compound & system & theory & remark & result \\
\hline
clean (110) facet of Mo & reaction CF3COOH → C2OF3* + O* + H* (in which further bonds part too), in-plane cell area 1.12 nm² & RPBE//r2SCAN+rVV10 & r2SCAN+rVV10 missed its lab check on barriers & ΔE‡ (from the adsorbed state) 0.64 eV; ΔE‡ relative to the separated reactants -0.20 eV \\
otherwise hydrogen-covered silicon (110) surface & reaction B(CH3)3(g) → B(CH3)2* + CH3* (dissociative adsorption) at two bonded surface atoms (bare Si and bare Si), in-plane supercell area 1.25 nm² & r2SCAN+rVV10 & this method missed its lab check on barriers & transition-state energy relative to the adsorbed state 0.22 eV; ΔE$_{TS}$ with reactants at infinite separation as reference -0.11 eV; activation energy for the back reaction 1.86 eV; overall activation energy, largest rise from any state to a later one 0.22 eV \\
α-cristobalite SiO$_2$(101) surface with a single-silanol density of 4.9 nm⁻² & reaction O-Sn(NMe2)3* + H2O → O-Sn(NMe2)2(OH)* + HNMe2 (co-reactant's ligand exchange; following O-H* + Sn(NMe2)4 → O-Sn(NMe2)3* + HNMe2; the grafted Sn is bonded to one O of the surface), in-plane supercell area 1.63 nm² & ωB97M-V//r2SCAN+rVV10 & r2SCAN+rVV10 missed its lab check on barriers; a barrierless path may exist; a lower path may exist & transition-state energy relative to the adsorbed state 0.35 eV; ΔE$_{TS}$ with reactants at infinite separation as reference -0.37 eV; reverse activation barrier measured from the adsorbed final state 0.34 eV; overall energy barrier including desorption (largest rise from any state to a later one) 0.68 eV \\
unpassivated Cu(111) surface & reaction Et* → CH2=CH2* + H* (ligand's decomposition on a metal; following C2H6 → Et* + H), in-plane supercell area 0.88 nm² & rev-vdW-DF2//r2SCAN+rVV10 & - & activation energy E$_a$ 0.75 eV; activation energy for the back reaction 0.43 eV \\
non-crystalline Al$_2$O$_3$ with 7.2 surface OH groups per square nanometer & reaction HfCp(OMe)3 → Hf(C5H5)(OMe)2* + OMe* (HfCp(OMe)3 = (cyclopentadienyl)trimethoxohafnium), in-plane cell area 1.11 nm² & ωB97M-V//r2SCAN+rVV10 & r2SCAN+rVV10 missed its lab check on barriers; a lower path may exist; crowded by its periodic images; one patch of a glass that a learned potential made; the slab has a lower form & ΔE‡ (from the adsorbed state) 0.36 eV; ΔE‡ relative to the separated reactants -1.75 eV \\
amorphous Si$_3$N$_4$ surface with 4.3 NH$_2$ nm⁻² and 4.3 NH nm⁻² & reaction [C11H19O2]* + MoCl5 → Cl* + [C11H19O2]MoCl4 at a full inhibitor layer of 2,2,6,6-tetramethyl-3,5-heptanedione (enol) (bound by Hthd + NH2* → C11H19O2* + NH3; 1.7 per nm²), less one molecule per cell,, in-plane cell area 1.16 nm² & rev-vdW-DF2//r2SCAN+rVV10 & not checked against measurements; a higher saddle may lie on the way; from a constrained structure, not a true saddle; its edge-sharing tetrahedra may be unusually reactive; one patch of a glass that a learned potential made; the adsorbed precursor is ionized, so this holds only at about one per cell; the reference layer relaxed to a lower form; the slab has a lower form & ΔE‡ (from the adsorbed state) 3.41 eV \\
Si0.5Ge0.5(100)-(2×1), with one H on each dimer atom & etch step (*Si)Si(OH)3 + H2O(g) + H2O(g) → *SiH + H2O(g) + Si(OH)4(g) (H2O breaking the last Si-Si back bond, with a second H2O as the proton's relay; once the site has reacted with 2 H2O), at the Si that starts bonded to O at 1.63, O at 1.64, O at 1.65 and Si at 2.36 Å, whose 2.36 Å bond breaks, 1.22 nm² cell & HSE06-D3(BJ)//r2SCAN+rVV10 with a CCSD(T) cluster correction & r2SCAN+rVV10 missed its lab check on barriers; one random arrangement of the alloy & intrinsic activation barrier (referenced to the adsorbed reactants) 1.15 eV; saddle-point energy relative to the separated-reactant asymptote 0.28 eV \\
pristine (100) surface of TiN & reaction MoF6 → MoF6* (between the inhibitors) at a full inhibitor layer of aniline (bound by aniline → C6H6N* + ½ H2; 4.5 per nm²), less one molecule per cell,, in-plane cell area 1.78 nm² & rev-vdW-DF2//r2SCAN+rVV10 & not checked against measurements; the adsorbed precursor is ionized, so this holds only at about one per cell; the top may be a constrained point on the way into the layer & ΔE‡ (from the adsorbed state) 0.06 eV \\